Simulation summary

formula  space group  theory  ΔE_f [eV atom⁻¹]
Ti7AlBi2O2  I4/mmm, tetragonal  r²SCAN  -1.07
ZrNi4P2  P4_2/mnm, tetragonal  r²SCAN  -0.85